DFT results

- Ti4RhAg, (110) film, t ≈ 8 Å, outermost Rh atoms replaced with Cu: PBEsol DOS near EF (about ±0.2 eV) 0.914 states/eV per atom, spin polarization near the Fermi level 24.51 %, maximum atom-resolved spin moment 0.849 Bohr magnetons
- Ag7Al [I4/mmm]: r2SCAN DOS near EF (about ±0.2 eV) 0.260 states/eV per atom